PBEsol+DMFT predicts that PdF2-type NiF2 [#205] has a calculated electronic band gap of 7.45 eV. As measured, NiF2 (P42/mnm) has a band gap of 9.0 eV.

HSE06 predicts that B2 AlIr (uniaxial strain ∥ [001]: +1.5%) (remark: doubtful: the average over energy may be far from the value at the Fermi level itself, and can even change the other way) has a N(E) within ~0.2 eV of EF of 0.164 states/eV per atom.

r2SCAN gives Ag2SiS3 [#14] (+1% (001) biaxial strain) a cell length a of 6.696 angstrom, a b of 6.714 angstrom, a unit cell dimension c of 13.17 angstrom, a crystal density of 4.357 g/cm3, a mean nearest-neighbor separation of 2.263 angstrom and a shortest S–X distance (X in the first shell) of 2.093 angstrom. When unstrained Ag2SiS3 (monoclinic, P21/c) is measured, the density is 4.3988 g/cm³ (calculated from X-ray cell).

r2SCAN predicts that intermetallic Sc2Au2Zn3 [#12] (-2.4% (100) biaxial strain) has a N(E) within ~0.2 eV of EF of 0.502 states/eV per atom, a strain energy Es of 9.544 meV/atom and an average in-plane normal stress (+ tensile, − compressive) of -3.865 GPa.

LDA gives a 2D form of GeBiSbTe4 (remark: doubtful) an ionisation energy of 5.35 eV.

LDA predicts that 1T-CrTe2 [P-3m1] has a volume of 23.2 Å³/atom.

PBEsol predicts that B4NAsSb2 [#38] has a N(E) within ~0.2 eV of EF of 0.118 states/eV per atom.

PBEsol gives barium yttrium manganese oxide (BaYMn2O6) [#123] (remark: without LO-TO splitting) a highest phonon wavenumber at q = 0 (without LO–TO splitting) of 658 cm-1.